* Hf5RhRu4 (space group P4/mmm), +1% biaxial strain in the (001) plane: PET-OMat-S (machine-learned potential) energy relative to the unstrained cell 3.888 meV/atom, mean in-plane stress, positive in tension 3.631 GPa
* orthorhombic Ba2WO5 (space group Pnma, #62), +1.5% [001]/[100] shear strain: PET-MAD-S 1.6+D3(BJ) (machine-learned potential) energy relative to the unstrained cell 0.547 meV/atom, shear stress 0.775 GPa
* cubic NbMoRuCo (space group F-43m, #216), +2.4% strain along the [111] axis, no transverse cell relaxation: r2SCAN (remark: doubtful) energy relative to the unstrained cell 8.929 meV/atom, uniaxial stress, positive in tension 7.964 GPa
* orthorhombic manganese tetraboride (space group Immm, #71), +2.4% biaxial strain in (100), no Poisson relaxation: PET-OMat-S (machine-learned potential) energy relative to the unstrained cell 19.07 meV/atom, mean in-plane stress, positive in tension 16.29 GPa
* CdS (space group R3m), +3% uniaxial strain along [1-100], other dimensions held: Stillinger-Weber (force field) energy relative to the unstrained cell 7.920 meV/atom, uniaxial stress, positive in tension 3.359 GPa
* rhombohedral GeI3 (space group R-3, #148), +3% biaxial strain in (10-10), no Poisson relaxation: r2SCAN+D3(BJ) energy relative to the unstrained cell 3.304 meV/atom, mean in-plane stress, positive in tension 0.422 GPa
* monoclinic K4TlInCl6 (space group C2/m, #12), +1.5% biaxial strain in (010), no Poisson relaxation: PET-OMAD-S (machine-learned potential) energy relative to the unstrained cell 1.882 meV/atom, mean in-plane stress, positive in tension 0.631 GPa
* orthorhombic NbRuCoPt (space group Pmmm, #47), ε_biax = +1.5% in the (001) plane: PET-OMat-S (machine-learned potential) energy relative to the unstrained cell 7.448 meV/atom, mean in-plane stress, positive in tension 5.373 GPa
* hemusite (Cu6SnMoS8), +1.8% [110]/[001] shear strain: MACE-MPA-0 (machine-learned potential) energy relative to the unstrained cell 0.548 meV/atom, shear stress 0.486 GPa
* cubic Lu3ScSb4 (space group Pm-3m, #221), uniaxial [111] strain of -3%: r2SCAN (remark: doubtful) energy relative to the unstrained cell 4.115 meV/atom
* Li7TaO6 (space group R3), +1.5% shear strain between [0001] and [11-20]: PET-OMat-S+D3(BJ) (machine-learned potential) energy relative to the unstrained cell 0.529 meV/atom, shear stress 1.251 GPa
* As2O3 (space group R3m), -1% uniaxial strain along [1-100]: PET-OMat-S+D3(BJ) (machine-learned potential) energy relative to the unstrained cell 0.605 meV/atom, uniaxial stress, positive in tension -1.079 GPa